Simulation summary

1. Zr3N in R-3c: DFT (r2SCAN) weight gain in the first step of magnesium uptake 8.4 %